Computed values

ωB97M-V/SMD//B3LYP-D4 with no outer waters and a literature proton hydration energy predicts that the reaction [Sr(C₄H₄O₆)(H₂O)₆](aq) ⇌ [Sr(C₄H₄O₆)(OH)(H₂O)₅]⁻(aq) + H⁺(aq) (ligand, in any protonation state: L-tartrate) (remark: this method missed its lab check; the method's mean absolute error on like measurements is 4.1 log units) has a pKa at 25 °C of 17.5 and a standard Gibbs energy of reaction at 25 °C of 99.7 kJ/mol.
r2SCAN-D4/SMD//B3LYP-D4 with 12 explicit outer waters gives the aqueous equilibrium [Bi(C6H5O7)(H2O)4] ⇌ [Bi(C6H4O7)(H2O)3]⁻ + H2O + H⁺ (ligand, in any protonation state: citrate) (remark: the same calculation in ωB97M-V/SMD missed its lab check; the method's mean absolute error on like measurements is 2.6 log units) a pKa at 25 °C of 4.0.
ωB97M-V/C-PCM//B3LYP-D4 with no outer waters and a literature proton hydration energy gives the reaction [Ce(C₁₀H₁₃N₂O₈)(H₂O)₂](aq) ⇌ [Ce(C₁₀H₁₂N₂O₈)(H₂O)₂]⁻(aq) + H⁺(aq) (ligand, in any protonation state: ethylenediaminetetraacetate) (remark: the same calculation in ωB97M-V/SMD missed its lab check) a pKa at 25 °C of -1.2.
ωB97M-V/C-PCM//B3LYP-D4 with no outer waters and a literature proton hydration energy predicts that the dissociation of [Sn(HSO₄)(H₂O)₄]⁺ into [Sn(SO₄)(H₂O)₃], H₂O and H⁺ in water (ligand, in any protonation state: sulfate) (remark: the same calculation in ωB97M-V/SMD missed its lab check) has a pKa at 25 °C of -10.5.
ωB97M-V/SMD//B3LYP-D4 with no outer waters and a literature proton hydration energy gives the solution-phase equilibrium [Y(C₃H₂O₄)(H₂O)₅]⁺ ⇄ [Y(C₃H₂O₄)(OH)(H₂O)₄] + H⁺ (solvent: water) (ligand, in any protonation state: malonate) (remark: this method missed its lab check; the method's mean absolute error on like measurements is 4.1 log units) a pKa at 25 °C of 8.5 and a standard Gibbs energy of reaction at 25 °C of 48.4 kJ/mol.
ωB97M-V/SMD//B3LYP-D4 with 12 explicit outer waters predicts that the solution-phase equilibrium [Te(HPO₄)(OH)₅]⁻ ⇄ [Te(PO₄)(OH)₅]²⁻ + H⁺ (solvent: water) (ligand, in any protonation state: phosphate) (remark: this method missed its lab check; the method's mean absolute error on like measurements is 1.6 log units) has a pKa at 25 °C of 3.2 and a standard Gibbs energy of reaction at 25 °C of 18.1 kJ/mol.
ωB97M-V/SMD//B3LYP-D4 with no outer waters and a literature proton hydration energy predicts that the aqueous equilibrium [Sn(NO3)(H2O)3]⁺ ⇌ [Sn(NO3)(OH)(H2O)] + H2O + H⁺ (ligand, in any protonation state: nitrate) (remark: this method missed its lab check; the method's mean absolute error on like measurements is 4.1 log units) has a pKa at 25 °C of -1.6 and a standard Gibbs energy of reaction at 25 °C of -9.0 kJ/mol.
PBE0-D3(BJ)/SMD//B3LYP-D4 with 12 explicit outer waters gives the aqueous equilibrium [As(C2H4NO2)(OH)5]⁻ ⇌ [AsO3(C2H4NO2)]²⁻ + 2 H2O + H⁺ (ligand, in any protonation state: glycinate) (remark: the same calculation in ωB97M-V/SMD missed its lab check; the method's mean absolute error on like measurements is 2.2 log units) a pKa at 25 °C of 4.5.
r2SCAN-D4/SMD//B3LYP-D4 with no outer waters and a literature proton hydration energy predicts that the aqueous equilibrium [CeF3(H2O)4] ⇌ [CeF3(OH)(H2O)2]⁻ + H2O + H⁺ (remark: the same calculation in ωB97M-V/SMD missed its lab check; the method's mean absolute error on like measurements is 4.0 log units; Ce's f orbital was held fixed, which can move it by several kJ/mol) has a pKa at 25 °C of 14.2.
r2SCAN-D4/SMD//B3LYP-D4 with 12 explicit outer waters gives [TiO(C₄H₆O₆)(H₂O)₄]²⁺ = [Ti(C₄H₅O₆)(OH)₂(H₂O)₂]⁺ + H₂O + H⁺ (aqueous) (ligand, in any protonation state: L-tartrate) (remark: the same calculation in ωB97M-V/SMD missed its lab check; the method's mean absolute error on like measurements is 2.6 log units) a pKa at 25 °C of -4.6.
PBE0-D3(BJ)/SMD//B3LYP-D4 with no outer waters and a literature proton hydration energy predicts that the reaction [TaO(C₂H₄NO₂)₂(OH)(H₂O)](aq) ⇌ [TaO(C₂H₄NO₂)₂(OH)₂]⁻(aq) + H⁺(aq) (ligand, in any protonation state: glycinate) (remark: the same calculation in ωB97M-V/SMD missed its lab check; the method's mean absolute error on like measurements is 4.1 log units) has a pKa at 25 °C of 10.0.
ωB97M-V/C-PCM//B3LYP-D4 with no outer waters and a literature proton hydration energy gives the solution-phase equilibrium [Sn(C₆H₅O₂)(H₂O)₂]⁺ ⇄ [Sn(C₆H₄O₂)(H₂O)₂] + H⁺ (solvent: water) (ligand, in any protonation state: catecholate) (remark: the same calculation in ωB97M-V/SMD missed its lab check) a pKa at 25 °C of -4.4.
r2SCAN-D4/SMD//B3LYP-D4 with 12 explicit outer waters gives the solution-phase equilibrium [Mg(C₂H₃O₂)(H₂O)₅]⁺ ⇄ [Mg(C₂H₃O₂)(OH)(H₂O)₄] + H⁺ (solvent: water) (ligand, in any protonation state: acetate) (remark: the same calculation in ωB97M-V/SMD missed its lab check; the method's mean absolute error on like measurements is 2.6 log units) a pKa at 25 °C of 8.4.
ωB97M-V/SMD//B3LYP-D4 with 12 explicit outer waters predicts that the solution-phase equilibrium [Ru(C₅H₇O₂)(H₂O)₄]⁺ ⇄ [Ru(C₅H₇O₂)(OH)(H₂O)₃] + H⁺ (solvent: water) (ligand, in any protonation state: acetylacetonate) (remark: this method missed its lab check; the method's mean absolute error on like measurements is 1.6 log units) has a pKa at 25 °C of 10.0 and a standard Gibbs energy of reaction at 25 °C of 57.3 kJ/mol.
LC-ωPBE-D3(BJ)/SMD//B3LYP-D4 with no outer waters and a literature proton hydration energy predicts that the addition of H₂O to aqueous [Ta(C₂H₃O₂)₂(OH)₃] with loss of H⁺ to form [TaO(C₂H₃O₂)₂(OH)₂(H₂O)]⁻ (ligand, in any protonation state: acetate) (remark: the same calculation in ωB97M-V/SMD missed its lab check; the method's mean absolute error on like measurements is 4.1 log units) has a pKa at 25 °C of 6.1.
ωB97M-V/SMD//B3LYP-D4 with no outer waters and a literature proton hydration energy predicts that the aqueous equilibrium [Fe(C6H5O7)(H2O)3]⁻ ⇌ [Fe(C6H5O7)(OH)(H2O)2]²⁻ + H⁺ (ligand, in any protonation state: citrate) (remark: this method missed its lab check; the method's mean absolute error on like measurements is 4.1 log units) has a pKa at 25 °C of 9.7 and a standard Gibbs energy of reaction at 25 °C of 55.1 kJ/mol.
r2SCAN-D4/SMD//B3LYP-D4 with 12 explicit outer waters predicts that the equilibrium [Y(NH₂OH)(H₂O)₇]³⁺ ⇌ [Y(NH₂O)(H₂O)₆]²⁺ + H₂O + H⁺ in aqueous solution (ligand, in any protonation state: hydroxylamine) (remark: the same calculation in ωB97M-V/SMD missed its lab check; the method's mean absolute error on like measurements is 2.6 log units) has a pKa at 25 °C of 5.7.
ωB97M-V/SMD//B3LYP-D4 with no outer waters and a literature proton hydration energy predicts that the reaction [Zr(C₆H₆O₇)(H₂O)₅]²⁺ ⇌ [Zr(C₆H₅O₇)(H₂O)₅]⁺ + H⁺ in aqueous solution (ligand, in any protonation state: citrate) (remark: this method missed its lab check; the method's mean absolute error on like measurements is 4.1 log units) has a pKa at 25 °C of -4.5 and a standard Gibbs energy of reaction at 25 °C of -25.8 kJ/mol.
PBE0-D3(BJ)/SMD//B3LYP-D4 with no outer waters and a literature proton hydration energy gives the solution-phase equilibrium [Pd(HSO₄)(H₂O)₃]⁺ ⇄ [Pd(SO₄)(H₂O)₃] + H⁺ (solvent: water) (ligand, in any protonation state: sulfate) (remark: the same calculation in ωB97M-V/SMD missed its lab check; the method's mean absolute error on like measurements is 4.1 log units) a pKa at 25 °C of -5.8.
PBE0-D3(BJ)/SMD//B3LYP-D4 with no outer waters and a literature proton hydration energy gives [Ce(C₃H₃O₄)(H₂O)₇]3+ = [Ce(C₃H₃O₄)(OH)(H₂O)₆]2+ + H+ (aqueous) (ligand, in any protonation state: malonate) (remark: the same calculation in ωB97M-V/SMD missed its lab check; the method's mean absolute error on like measurements is 4.1 log units) a pKa at 25 °C of -6.1.
LC-ωPBE-D3(BJ)/SMD//B3LYP-D4 with no outer waters and a literature proton hydration energy gives the reaction [Cr(C₃H₃O₄)(H₂O)₄]²⁺ ⇌ [Cr(C₃H₂O₄)(H₂O)₄]⁺ + H⁺ in aqueous solution (ligand, in any protonation state: malonate) (remark: the same calculation in ωB97M-V/SMD missed its lab check; the method's mean absolute error on like measurements is 4.1 log units) a pKa at 25 °C of -5.0.
r2SCAN-D4/SMD//B3LYP-D4 with 12 explicit outer waters gives the solution-phase equilibrium [Ru(H₂PO₄)₂(H₂O)₄]⁺ ⇄ [Ru(H₂PO₄)₂(OH)(H₂O)₃] + H⁺ (solvent: water) (ligand, in any protonation state: phosphate) (remark: the same calculation in ωB97M-V/SMD missed its lab check; the method's mean absolute error on like measurements is 2.6 log units) a pKa at 25 °C of 4.7.
LC-ωPBE-D3(BJ)/SMD//B3LYP-D4 with no outer waters and a literature proton hydration energy predicts that the deprotonation of [Ga(C₁₀H₁₃N₂O₈)(H₂O)] in water to give [Ga(C₁₀H₁₂N₂O₈)]⁻, H₂O and H⁺ (ligand, in any protonation state: ethylenediaminetetraacetate) (remark: the same calculation in ωB97M-V/SMD missed its lab check; the method's mean absolute error on like measurements is 4.1 log units) has a pKa at 25 °C of -3.2.
ωB97M-V/SMD//B3LYP-D4 with 12 explicit outer waters gives the aqueous reaction [As(C₂O₄)(OH)₄]⁻ → [AsO₂(C₂O₄)(OH)]²⁻ + H₂O + H⁺ (ligand, in any protonation state: oxalate) (remark: this method missed its lab check; the method's mean absolute error on like measurements is 1.6 log units) a pKa at 25 °C of 7.1 and a standard Gibbs energy of reaction at 25 °C of 40.6 kJ/mol.
ωB97M-V/C-PCM//B3LYP-D4 with no outer waters and a literature proton hydration energy predicts that [Ru(C₃H₄N₂)₂(H₂O)₄]3+ = [Ru(C₃H₄N₂)₂(OH)(H₂O)₃]2+ + H+ (aqueous) (ligand, in any protonation state: pyrazole) (remark: the same calculation in ωB97M-V/SMD missed its lab check) has a pKa at 25 °C of -13.6.
PBE0-D3(BJ)/SMD//B3LYP-D4 with no outer waters and a literature proton hydration energy predicts that the reaction [Zr(C₄H₃O₆)(OH)(H₂O)₃](aq) ⇌ [Zr(C₄H₃O₆)(OH)₂(H₂O)₂]⁻(aq) + H⁺(aq) (ligand, in any protonation state: L-tartrate) (remark: the same calculation in ωB97M-V/SMD missed its lab check; the method's mean absolute error on like measurements is 4.1 log units) has a pKa at 25 °C of 7.7.
PBE0-D3(BJ)/SMD//B3LYP-D4 with no outer waters and a literature proton hydration energy predicts that the reaction [Mn(C₂H₇NO)(H₂O)₄]²⁺ ⇌ [Mn(C₂H₇NO)(OH)(H₂O)₃]⁺ + H⁺ in aqueous solution (ligand, in any protonation state: ethanolamine) (remark: the same calculation in ωB97M-V/SMD missed its lab check; the method's mean absolute error on like measurements is 4.1 log units) has a pKa at 25 °C of 12.1.
r2SCAN-D4/SMD//B3LYP-D4 with 12 explicit outer waters gives the dissociation of [Sr(C₂H₇O₇P₂)(H₂O)₆]⁺ into [Sr(C₂H₆O₇P₂)(H₂O)₅], H₂O and H⁺ in water (ligand, in any protonation state: 1-hydroxyethane-1,1-diphosphonate) (remark: the same calculation in ωB97M-V/SMD missed its lab check; the method's mean absolute error on like measurements is 2.6 log units) a pKa at 25 °C of 1.8.
ωB97M-V/SMD//B3LYP-D4 with no outer waters and a literature proton hydration energy predicts that the solution-phase equilibrium [Ta(C₆H₅O₇)(OH)₃]⁻ ⇄ [TaO(C₆H₅O₇)(OH)₂]²⁻ + H⁺ (solvent: water) (ligand, in any protonation state: citrate) (remark: this method missed its lab check; the method's mean absolute error on like measurements is 4.1 log units) has a pKa at 25 °C of 5.3 and a standard Gibbs energy of reaction at 25 °C of 30.0 kJ/mol.